| formula | symmetry | case | theory | remark | result |
|---|---|---|---|---|---|
| TiFe2Co5 | I4/mmm | - | r²SCAN | doubtful | volume 12 Å³/atom |
| Al2PAs | R3m | neutral Vac_{As} (site 4 of 4), supercell size: 48 atoms | TASK | - | net spin moment of the cell 1 μB; largest spin moment on one atom 0.108 μB |